First-principles data

| Formula | Symmetry | Case | Method | Remark | Result |
|---|---|---|---|---|---|
| Ti | P63/mmc | slip by 1/3[1-100] on (0001), under 2% tensile biaxial strain in the plane | RPBE on r2SCAN geometries | not checked against measurements | unstable stacking fault energy γ_usf with relaxation only normal to the slip plane 412 mJ/m²; generalised stacking fault energy at complete slip, with relaxation restricted to the normal direction 314 mJ/m² |
| amorphous-phase InGaZnO4 | - | Zn atom (bonded to 4 O; 3.15 Å from the defect) at interstitial H (charge -1; as H on metal; nearest metals Zn at 1.7 Å, Zn at 1.8 Å, Ga at 3.0 Å, Ga at 3.0 Å and Zn at 3.2 Å) | HSE06 on r2SCAN geometries | such values missed their lab check; a learned potential made the glass; usually not the lowest form at this charge | C_Q(⁶⁷Zn) 16.3 MHz |
| polar orthorhombic (Pca21) HfO2 with Sr on 3.12% of the cation sites and compensating vacancies on 1.56% of the O sites | - | -1% biaxially strained (001) film, disorder represented by a single Hf31SrO63 SQS, concerted polarization flip along the tetragonal pathway | r2SCAN+rVV10 | not checked against measurements; the tetragonal structure is distorted | switching barrier Eb 75.4 meV per formula unit; energy of the switched state relative to the initial state, with the dopant sites unchanged 34.3 meV per formula unit; half the switched polarization along c 52.2 μC/cm2 |
| zinc-blende ZnS(110), with one H2S for each top Zn, a third of them split into SH and H | - | - | r2SCAN ΔSCF on r2SCAN+rVV10 geometries | its lab check passed, but had no case like this; the surface is metastable, as it has a lower form; its calibration, in a metal, may not carry over | Zn 2p3/2 core-electron binding energy (CEBE) in the slab interior at ~6 Å depth, referred to vacuum and anchored to one measured line 1026.57 eV |